{"compound": "CoAl (cobalt aluminide)", "space_group": "No. 221", "system": "free-standing [100] nanowire (d = 0.45 nm), 4 atoms per unit cell, composition Al2Co2", "method": "DFT (PBEsol)", "share of the bulk's bonds lost in the ideal cut (bonds of up to 2.93 Å) [%]": 50, "share of undercoordinated atoms in the ideal cut [%]": 100}
{"compound": "Rh (rhodium metal)", "space_group": "No. 225", "system": "free-standing [100] nanowire (d = 1.21 nm), 32 atoms/cell", "method": "DFT (r2SCAN)", "share of the bulk's bonds lost in the ideal cut (bonds of up to 3.23 Å) [%]": 22, "share of undercoordinated atoms in the ideal cut [%]": 62}
{"compound": "Os", "space_group": "P63/mmc", "system": "free-standing 0.81 nm diameter [2-1-10] nanowire, 10 atoms per repeat", "method": "DFT (r2SCAN)", "share of the bulk's bonds lost in the ideal cut (bonds of up to 3.21 Å) [%]": 30, "share of undercoordinated atoms in the ideal cut [%]": 80}
{"compound": "WSi2 (tungsten disilicide)", "space_group": "No. 139", "system": "free-standing [100] nanowire (d = 0.46 nm), 4 atoms per unit cell, composition W2Si2", "method": "DFT (r2SCAN)", "share of the bulk's bonds lost in the ideal cut (bonds of up to 3.13 Å) [%]": 55, "share of undercoordinated atoms in the ideal cut [%]": 100}
{"compound": "Ta (tantalum metal)", "space_group": "No. 229", "system": "free-standing [100] nanowire (d = 1.52 nm), 33 atoms/cell", "method": "DFT (r2SCAN)", "share of the bulk's bonds lost in the ideal cut (bonds of up to 3.44 Å) [%]": 19, "share of undercoordinated atoms in the ideal cut [%]": 61}
{"compound": "Ru2Si", "space_group": "Pnma", "system": "free-standing 0.45 nm diameter [001] nanowire, 9 atoms per repeat, as Ru6Si3", "method": "DFT (r2SCAN)", "share of the bulk's bonds lost in the ideal cut (bonds of up to 2.94 Å) [%]": 56, "share of undercoordinated atoms in the ideal cut [%]": 100}
{"compound": "IrAl", "space_group": "No. 221", "system": "free-standing [110] nanowire (d = 0.8 nm), 16 atoms per unit cell, composition Al8Ir8", "method": "DFT (r2SCAN)", "share of the bulk's bonds lost in the ideal cut (bonds of up to 3.11 Å) [%]": 34, "share of undercoordinated atoms in the ideal cut [%]": 88}
{"compound": "Ag (elemental silver)", "space_group": "No. 225", "system": "free-standing [100] nanowire (d = 1.06 nm), 21 atoms/cell", "method": "DFT (r2SCAN)", "share of the bulk's bonds lost in the ideal cut (bonds of up to 3.48 Å) [%]": 27, "share of undercoordinated atoms in the ideal cut [%]": 76}